Calculated properties

When ZrRu3C [Pm-3m] (at 4 GPa) is calculated with PBE+rVV10L, the average DOS within approximately ±0.2 eV of the Fermi level is 0.298 states/eV per atom. We ran DFT-LDA on orthorhombic TiW2NbSi4 [#25] and found that its average DOS within approximately ±0.2 eV of the Fermi level is 0.426 states/eV per atom. When tetragonal dimanganese antimonide [#129] (↑↓↑↓ spin stacking of (100) planes) is calculated with GGA-PBEsol, the average DOS within approximately ±0.2 eV of the Fermi level is 1.017 states/eV per atom, the largest single-site spin moment (m_max) is 2.104 μB and the ΔE vs. FM start is -74.96 meV per Mn atom. Experimentally, Mn2Sb (Cu2Sb type, P4/nmm) has an ordered moment of 3.87 μB (for Mn, M(II) site). When tetragonal TiNb2CN2 [#107] (+6.75% [001]/[100] shear strain) is calculated with TPSS, the average DOS within approximately ±0.2 eV of the Fermi level is 0.412 states/eV per atom. When Sr2MnO4 [I4/mmm] is calculated with GGA-PBE (remark: doubtful), the average DOS within approximately ±0.2 eV of the Fermi level is 0.073 states/eV per atom and the spin polarisation in the vicinity of the Fermi level is 99.94 %. When HfWN2 [P-6m2] (-1% biaxial strain in the (10-10) plane) is calculated with DFT-LDA, the average DOS within approximately ±0.2 eV of the Fermi level is 0.194 states/eV per atom, the average vF is 2.914 10⁵ m/s, the total energy per atom referenced to zero strain is 5.002 meV atom⁻¹ and the average of the two in-plane principal stresses (tension taken as positive) is -7.466 GPa. We ran GGA-PBEsol on hexagonal IrCu [#187] and found that its average DOS within approximately ±0.2 eV of the Fermi level is 1.184 states/eV per atom and its average vF is 3.001 10⁵ m/s. When orthorhombic Fe4ZnB4Si [#65] (FM) is calculated with LAK, the average DOS within approximately ±0.2 eV of the Fermi level is 0.259 states/eV per atom, the spin polarisation in the vicinity of the Fermi level is -17.04 % and the largest single-site spin moment (m_max) is 1.662 μB. We ran vdW-DF-C09 on orthorhombic HfAg5Sn2 [#25] and found that its average DOS within approximately ±0.2 eV of the Fermi level is 0.430 states/eV per atom. We ran revTPSS on Ti5C2N3 [I4/mmm] and found that its average DOS within approximately ±0.2 eV of the Fermi level is 0.327 states/eV per atom. When palladium is calculated with GGA-PBE, the average DOS within approximately ±0.2 eV of the Fermi level is 2.249 states/eV per atom, the average vF is 2.749 10⁵ m/s, the G_Hill is 43.88 GPa, the E_VRH is 121.1 GPa, the C11 is 200.8 GPa and the C12 is 151.9 GPa. As measured, Pd (Fm-3m) has a shear modulus of 43.6 GPa (fcc, 298 K, annealed), a Young's modulus of 123 GPa (polycrystal, 293 K), a C11 of 227 GPa (cubic, single crystal, 298 K, adiabatic) and a C12 of 176.1 GPa (fcc). We ran GGA-PBE on orthorhombic ordered Hf0.5Ti0.5Si2 [#22] (under 7.5 GPa) and found that its average DOS within approximately ±0.2 eV of the Fermi level is 0.338 states/eV per atom. When tetragonal MnFeCo3Ni3 [#115] ((001) plane strained biaxially by +2%) is calculated with GGA-PBEsol, the average DOS within approximately ±0.2 eV of the Fermi level is 1.120 states/eV per atom, the spin polarisation in the vicinity of the Fermi level is -20.14 % and the largest single-site spin moment (m_max) is 2.847 μB. We ran GGA-PBEsol on monoclinic NbW2TaSi5 [#8] and found that its average DOS within approximately ±0.2 eV of the Fermi level is 0.395 states/eV per atom. We ran GGA-PBEsol on CaZrPd4Bi2 [R-3m] and found that its average DOS within approximately ±0.2 eV of the Fermi level is 0.253 states/eV per atom. When CaMn3Te4 [P-3m1] is calculated with GGA-PBE (remark: not the ground state), the average DOS within approximately ±0.2 eV of the Fermi level is 0.517 states/eV per atom, the spin polarisation in the vicinity of the Fermi level is 43.51 % and the largest single-site spin moment (m_max) is 3.927 μB.